First-principles data

compound	space group	theory	calculated band gap [eV]
NbPt2S3Se3	P3m1	r2SCAN+D3(BJ)	0.00